Computed values

r2SCAN+rVV10 run on trigonal Sn20Cu19I [P3m1] finished: heat of formation = 0.0 eV per atom
PBEsol run on LiCa2Si3 [P6/mmm] finished: B0 = 52 GPa
r2SCAN run on AgPH2 [P3121] finished: heat of formation = 0.0 eV per atom
r2SCAN run on rhombohedral SnCaN2 [R-3m] finished: heat of formation = -0.6 eV per atom
HSE06 run on monoclinic Ga7In2Te9 [C2/m] finished: theoretical band gap = 1.8 eV
r2SCAN+rVV10 run on Ga3SbBr6 [P21] finished: G = 7 GPa, E = 18 GPa
HSE06 run on orthorhombic GaDyO3 [Pnma] (remark: 4f levels left out) finished: theoretical band gap = 5.7 eV
r2SCAN run on defect zincblende Si3P4(311) surface (remark: may be polar) finished: specific surface energy = 1.0 J m⁻²
r2SCAN+rVV10 run on tetragonal Zn4Sb2Te3(113) surface [P-4m2] finished: specific surface energy = 0.5 J m⁻²
r2SCAN+rVV10 run on triclinic Ag17Cu3 [P1] finished: G = 32 GPa, E = 88 GPa
r2SCAN+rVV10 run on rhombohedral ordered W1.5Mo1.5Te4 [R3] finished: ρ = 8.60 g/cc, energy above the convex hull of competing phases = 46 meV per atom, cohesion energy = 4.69 eV per atom, total density of states (TDOS) at EF = 0.34 per eV per atom
r2SCAN+rVV10 run on cubic Y3AsSe3 [Pm-3m] finished: volume = 27 Å³/atom
r2SCAN run on tetragonal ordered Sr0.5Ca0.5YCoRuSi2 [P4mm] finished: ρ = 4.86 g/cc, energy above the convex hull of competing phases = 39 meV per atom, cohesion energy = 5.09 eV per atom, total density of states (TDOS) at EF = 0.58 per eV per atom
r2SCAN+rVV10 run on orthorhombic VTlO3(010) surface [Pbcm] finished: specific surface energy = 0.5 J m⁻²
r2SCAN run on tetragonal Pt4Fe5 [I4/mmm] finished: G = 64 GPa, E = 175 GPa
PBEsol run on hexagonal Ta7Cu3O19 [P6_3/m] finished: heat of formation = -2.5 eV per atom
an optimally tuned hybrid run on tetragonal BeLi2O2 [I-42d] finished: theoretical band gap = 9.3 eV
r2SCAN run on triclinic CrIn28Mg3N32(010) surface [P1], no spin finished: specific surface energy = 1.3 J m⁻²
HSEsol run on tetragonal Cd16ThGe15As32 [P-4] finished: ρ = 5.73 g/cc, energy above the convex hull of competing phases = 44 meV per atom
r2SCAN run on Mn5FeN2 [Cmmm] finished: magnetization M = 0.0 μB per atom
r2SCAN+rVV10 run on trigonal Zr3MnSe7 [P-3] finished: volume = 24 Å³/atom
HSE06 run on tetragonal davemaoite (CaSiO3) finished: theoretical band gap = 6.0 eV
r2SCAN run on L12 FePt3 [Pm-3m], neutral Fe vacancy finished: vacancy-induced change in total magnetic moment = 4.97 μB
r2SCAN run on monoclinic ordered Hf0.5Ti0.5O2(011) surface [P2/c] (remark: perhaps lowered by a distortion) finished: specific surface energy = 1.6 J m⁻²
HSE06 run on monoclinic ordered Ba0.5Sr0.5AlGeN3 [P2_1] finished: theoretical band gap = 4.2 eV
r2SCAN+rVV10 run on trigonal In3O4F(0001) surface [P-3] finished: ionisation potential from a semi-local functional = 8.64 eV, semi-local DFT electron affinity (EA) = 6.81 eV
r2SCAN+U run on orthorhombic CrCaSrF7 [Pnma] finished: volume = 14 Å³/atom
r2SCAN run on Zr4AsN3 [P63/mmc] finished: G = 132 GPa, E = 329 GPa
r2SCAN run on Ti4Mo5Al23 [P4/mmm] finished: ρ = 4.40 g/cc, energy above the convex hull of competing phases = 53 meV per atom, cohesion energy = 4.40 eV per atom, total density of states (TDOS) at EF = 0.20 per eV per atom
HSE06 run on tetragonal ordered Zr0.0625Ti0.9375O2 [I-4m2] finished: theoretical band gap = 3.7 eV
RPBE run on Pd3AsS5 [P212121], (001) surface (remark: relaxed again to a c axis 27% longer than its try's) finished: RPBE ΔE_ads(*H) = -0.25 eV
PBEsol run on AlCr2C MAX phase(10-12) surface [P6_3/mmc], no spin finished: work function = 4.1 eV